| formula | theory | remark | result |
|---|---|---|---|
| amorphous Se-Ge-Te (26 at.% Ge and 22 at.% Te, balance Se) | r2SCAN+rVV10 | a learned potential made the glass | mass density ρ_m 4.490 g/cm^3; elastic modulus (E) 14.4 GPa; average coordination number 2.53; average distance between bonded atoms 2.455 Å; E_form -0.123 eV/atom |
| amorphous silicon indium zinc tungsten oxide (In/(Si+In+Zn+W) = 0.25, Zn/(Si+In+Zn+W) = 0.25, W/(Si+In+Zn+W) = 0.2) | DFT (r2SCAN) | a learned potential made the glass | total dielectric constant (electronic + ionic) 10.6 |
| amorphous Te-As-Se (46 at.% As and 5 at.% Se, balance Te) | r2SCAN with HSE06's shift | a learned potential made the glass; this method failed a lab check: Tauc gap, between like materials | calculated Tauc optical gap 0.620 eV |
| amorphous silicon boron phosphorus oxide (B/(Si+B+P) = 0.31, P/(Si+B+P) = 0.1) | r2SCAN with HSE06's shift | a learned potential made the glass | calculated Tauc optical gap 8.21 eV; real part of the refractive index at 633 nm 1.460 |
| amorphous tantalum bismuth oxide (Bi/(Ta+Bi) = 0.25) | r2SCAN with HSE06's shift | a learned potential made the glass | calculated Tauc optical gap 4.35 eV; real part of the refractive index at 633 nm 2.191 |
| amorphous tantalum niobium aluminum oxide (Ta0.78Nb0.17Al0.05O2.45) | r2SCAN with HSE06's shift | a learned potential made the glass | calculated Tauc optical gap 4.47 eV; real part of the refractive index at 633 nm 2.090 |
| amorphous Fe56Co24P13C7 | DFT (r2SCAN) | a learned potential made the glass | mass density ρ_m 7.463 g/cm^3; average coordination number 12.0; average distance between bonded atoms 2.522 Å; E_form 0.0165 eV/atom |
| amorphous SiB2.778C6.222N1.111 (ρ = 3.165 g/cm³) | DFT (r2SCAN) | a learned potential made the glass | total dielectric constant (electronic + ionic) 14.1 |
| amorphous silicon potassium sodium phosphorus oxide (K/(Si+K+Na+P) = 0.3, Na/(Si+K+Na+P) = 0.11, P/(Si+K+Na+P) = 0.09) | r2SCAN+rVV10 | a learned potential made the glass | mass density ρ_m 2.373 g/cm^3; elastic modulus (E) 35.9 GPa; average number of nearest neighbors per cation 4.93; average distance between bonded atoms 2.204 Å; E_form -2.72 eV/atom |
| amorphous S-P-Se (15 at.% P and 13 at.% Se, balance S) | r2SCAN+rVV10 | a learned potential made the glass | mass density ρ_m 2.312 g/cm^3; elastic modulus (E) 10.5 GPa; average coordination number 2.15; average distance between bonded atoms 2.128 Å; E_form 0.00370 eV/atom |
| amorphous aluminum yttrium silicon oxide (Y/(Al+Y+Si) = 0.3, Si/(Al+Y+Si) = 0.295) | DFT (r2SCAN) | a learned potential made the glass | E_form -3.272 eV/atom |
| amorphous Se-Te-Ge (26 at.% Te and 24 at.% Ge, balance Se) | DFT (r2SCAN) | a learned potential made the glass | total dielectric constant (electronic + ionic) 11.4 |
| amorphous Si0.33C0.33N0.341:H (9 at.% H, ρ = 2.848 g/cm³) | r2SCAN+rVV10 | a learned potential made the glass | elastic modulus (E) 264 GPa; average coordination number 3.47; average distance between bonded atoms 1.706 Å; E_form -0.406 eV/atom; scalar pressure 2.1 GPa |
| amorphous silicon boron aluminum oxide (B/(Si+B+Al) = 0.44, Al/(Si+B+Al) = 0.06) | r2SCAN+rVV10 | a learned potential made the glass | mass density ρ_m 2.076 g/cm^3; elastic modulus (E) 46.9 GPa; average number of nearest neighbors per cation 3.56; average distance between bonded atoms 1.533 Å; E_form -2.79 eV/atom |
| amorphous Ge32Ga14S54 | a learned potential | - | ρ_mass 3.474 g/cm^3; atomic density 41.58 atoms/nm³; average coordination number 2.997 |
| amorphous Fe-B-Co (10 at.% B and 5 at.% Co, balance Fe) | DFT (r2SCAN) | a learned potential made the glass | mass density ρ_m 7.560 g/cm^3; average coordination number 12.4; average distance between bonded atoms 2.526 Å; E_form 0.0833 eV/atom |
| amorphous silicon boron aluminum phosphorus oxide (B/(Si+B+Al+P) = 0.36, Al/(Si+B+Al+P) = 0.07, P/(Si+B+Al+P) = 0.07) | r2SCAN+rVV10 | a learned potential made the glass | mass density ρ_m 2.132 g/cm^3; elastic modulus (E) 50.5 GPa; average number of nearest neighbors per cation 3.66; average distance between bonded atoms 1.548 Å; E_form -2.76 eV/atom |
| amorphous Si76B24 oxide | r2SCAN+rVV10 | a learned potential made the glass | mass density ρ_m 2.165 g/cm^3; elastic modulus (E) 59.4 GPa; average number of nearest neighbors per cation 3.76; average distance between bonded atoms 1.573 Å; E_form -2.87 eV/atom |
| amorphous lead barium bismuth oxide (Ba/(Pb+Ba+Bi) = 0.35, Bi/(Pb+Ba+Bi) = 0.15) | r2SCAN+rVV10 | a learned potential made the glass | mass density ρ_m 7.122 g/cm^3; elastic modulus (E) 29.3 GPa; average number of nearest neighbors per cation 4.34; average distance between bonded atoms 2.464 Å; E_form -1.78 eV/atom |
| amorphous silicon boron phosphorus oxide (B/(Si+B+P) = 0.33, P/(Si+B+P) = 0.05) | r2SCAN with HSE06's shift | a learned potential made the glass | calculated Tauc optical gap 8.17 eV; real part of the refractive index at 633 nm 1.457 |
| amorphous boron silicon calcium oxide (Si/(B+Si+Ca) = 0.32, Ca/(B+Si+Ca) = 0.31) | r2SCAN+rVV10 | a learned potential made the glass | mass density ρ_m 2.561 g/cm^3; elastic modulus (E) 63.4 GPa; average number of nearest neighbors per cation 4.40; average distance between bonded atoms 1.904 Å; E_form -2.96 eV/atom |
| amorphous Hf-Ti-Zr-O (cation ratio Hf:Ti:Zr = 50:38:12) | DFT (r2SCAN) | a learned potential made the glass | total dielectric constant (electronic + ionic) 23.5 |
| amorphous HZO (Zr:Hf = 61:39) | DFT (r2SCAN) | a learned potential made the glass | total dielectric constant (electronic + ionic) 21.1 |
| amorphous SiAlYON (26.8 at.% Si, 7.4 at.% Al, 3 at.% Y, 50.3 at.% O and 12.6 at.% N) | a learned potential | - | ρ_mass 2.767 g/cm^3; atomic density 75.83 atoms/nm³; coordination number averaged over all cations 4.224 |